Calculated properties

LiLa2ReO6 (P21/c) by r2SCAN+rVV10 -> density 7.66 g/cm³, energy above competing phases 23 meV/atom, cohesive energy 6.43 eV/atom